DFT results

adsorbed TaF₅ on amorphous SiO₂ at an OH coverage of 4.1 groups per nm², coverage 0.69 × 10¹⁴ cm⁻², molecular state
functional: RPBE-D3//r2SCAN+rVV10
remark: the same calculation in r2SCAN+rVV10 missed its lab check; one small patch, and a learned potential made the glass; counts from the monomer, though the vapour can be largely dimers; the surface is metastable, as it has a lower form
electronic adsorption energy ΔE_ads, exothermic negative: -0.99 eV

IF5 adsorbed on hydroxylated α-Al2O3(0001), with 15.3 bridging OH per nm², coverage 0.73 per nm², intact
functional: ωB97M-V//r2SCAN+rVV10
remark: not checked against measurements
electronic adsorption energy ΔE_ads, exothermic negative: -1.21 eV

SiCl₂(ads) on Si-terminated MoSi₂(112), tetragonal phase
functional: r2SCAN+rVV10//rev-vdW-DF2
remark: the same calculation in rev-vdW-DF2 missed its lab check
adsorbate binding energy (negative = attractive): -2.51 eV
formation energy referenced to gas-phase HCl, SiH₄ and H₂: -2.42 eV

SiCl₃ adsorbed on the clean Cu(111) surface, coverage 1.14 × 10¹⁴ cm⁻², molecular state
functional: vdW-DF2
remark: the same calculation in r2SCAN+rVV10 missed its lab check
electronic adsorption energy ΔE_ads, exothermic negative: -1.79 eV

HCOOH adsorbed on Mo(110) already carrying 5.3 Br adatoms per square nanometre, surface cell area 1.12 nm²
functional: r2SCAN+rVV10//rev-vdW-DF2
remark: the same calculation in rev-vdW-DF2 missed its lab check on clean surfaces; the layer rearranges into a higher form than its reference, and a lower one may exist
adsorbate binding energy (negative = attractive): -1.29 eV
change in adsorbate binding energy from the clean surface (positive = weakened, negative = strengthened): 0.64 eV

Si(100)-(2×1) with one NH₂ and one H on each dimer (NH₂ all on the same side of the row) and adsorbed Si₂Cl₆, coverage 0.85 × 10¹⁴ cm⁻², molecular state
functional: RPBE-D3//r2SCAN+rVV10
remark: not checked against measurements
electronic adsorption energy ΔE_ads, exothermic negative: -0.51 eV

atomic F on I-precovered Ir(111) (2.9 I/nm²), surface cell area 1.03 nm²
functional: RPBE//rev-vdW-DF2
remark: the same calculation in rev-vdW-DF2 missed its lab check on clean surfaces
adsorbate binding energy (negative = attractive): -3.33 eV
change in adsorbate binding energy from the clean surface (positive = weakened, negative = strengthened): -0.15 eV

adsorbed C₂H₆ on amorphous HfO₂ at an OH coverage of 6.7 groups per nm², coverage 0.84 × 10¹⁴ cm⁻², molecular state
functional: rev-vdW-DF2//r2SCAN+rVV10
remark: not checked against measurements; one small patch, and a learned potential made the glass
electronic adsorption energy ΔE_ads, exothermic negative: -0.38 eV

SOCl2 adsorbed on hydroxylated anatase TiO2(001), with 4.7 terminal OH per nm², coverage 0.78 per nm², intact
functional: ωB97M-V//r2SCAN+rVV10
remark: not checked against measurements; the real surface's reconstruction is left out
electronic adsorption energy ΔE_ads, exothermic negative: -0.62 eV

H₂ on a (2×2)-O overlayer at hcp hollows on Ru(0001), θ_O = 1/4 ML, coverage 0.99 × 10¹⁴ cm⁻², molecular state
functional: RPBE
remark: not checked against measurements; partly dissociated, with a bond stretched by over 18%
electronic adsorption energy ΔE_ads, exothermic negative: -0.29 eV

SiCl₄ surface species on C54-TiSi₂(131) with Si and Ti in the outermost layer (axis lengths a < b < c)
functional: r2SCAN+rVV10//rev-vdW-DF2
remark: the same calculation in rev-vdW-DF2 missed its lab check
adsorbate binding energy (negative = attractive): -0.83 eV
formation energy referenced to gas-phase HCl, SiH₄ and H₂: -4.15 eV

GaN(0001) with three F for every four top Ga atoms and adsorbed H₂S, coverage 0.95 × 10¹⁴ cm⁻², molecular state
functional: HSE06-D3//r2SCAN+rVV10
remark: not checked against measurements; the slab has an unscreened polarization field; a bond of the surface opens
electronic adsorption energy ΔE_ads, exothermic negative: -1.68 eV

W(CO)₆ on a-Si₃N₄ with 4.3 NH₂ and 4.3 NH per nm², coverage 0.86 × 10¹⁴ cm⁻², molecular state
functional: ωB97M-V//r2SCAN+rVV10
remark: not checked against measurements; one small patch, and a learned potential made the glass; the surface is metastable, as it has a lower form; at best metastable, as a reacted form is lower in r2SCAN+rVV10
electronic adsorption energy ΔE_ads, exothermic negative: -0.63 eV

SO2 adsorbed on bare CoSi2(111), ending in a Si-Co-Si trilayer, coverage 0.91 per nm², intact
functional: r2SCAN+rVV10
remark: not checked against measurements
electronic adsorption energy ΔE_ads, exothermic negative: -2.58 eV

HCHO(ads) on Si-terminated WSi₂(112), tetragonal phase
functional: r2SCAN+rVV10//rev-vdW-DF2
remark: the same calculation in rev-vdW-DF2 missed its lab check
adsorbate binding energy (negative = attractive): -2.10 eV
formation energy referenced to gas-phase CH₄, H₂O and H₂: 0.51 eV

MeSH adsorbed on bare TiN(100), coverage 0.86 × 10¹⁴ cm⁻², molecular state
functional: rev-vdW-DF2
remark: the same calculation in r2SCAN+rVV10 missed its lab check
electronic adsorption energy ΔE_ads, exothermic negative: -0.72 eV

SiHMe3 adsorbed on Ge(100)-(2×1), with one H on each dimer atom, coverage 0.78 × 10¹⁴ cm⁻², molecular state
functional: rev-vdW-DF2//r2SCAN+rVV10
remark: not checked against measurements
electronic adsorption energy ΔE_ads, exothermic negative: -0.30 eV

CHF₃ adsorbate on a clean RuAl(110) substrate, coverage 1.00 × 10¹⁴ cm⁻², molecular state
functional: r2SCAN+rVV10
remark: this method missed its lab check
electronic adsorption energy ΔE_ads, exothermic negative: -0.28 eV

MoF₆/diamond(100)-(2×1) with one H on every dimer atom, coverage 0.99 × 10¹⁴ cm⁻², molecular state
functional: HSE06-D3//r2SCAN+rVV10
remark: not checked against measurements; the program warned about an electronic state; the gap nearly closes, so it's sensitive to the cell and method
electronic adsorption energy ΔE_ads, exothermic negative: -0.41 eV

SiF₃CH₃ on the Si-terminated PtSi(011) surface (axes b < a < c)
functional: r2SCAN+rVV10//rev-vdW-DF2
remark: the same calculation in rev-vdW-DF2 missed its lab check
adsorbate binding energy (negative = attractive): -0.34 eV
reaction energy of formation from gaseous CH₄, SiH₄, HF and H₂: -4.46 eV

Si(nPr)Cl3 adsorbed on amorphous Si2N2O with 1.7 NH2, 3.4 OH and 3.4 NH per nm², coverage 0.85 × 10¹⁴ cm⁻², molecular state
functional: rev-vdW-DF2//r2SCAN+rVV10
remark: not checked against measurements; one small patch, and a learned potential made the glass; the surface is metastable, as it has a lower form
electronic adsorption energy ΔE_ads, exothermic negative: -0.57 eV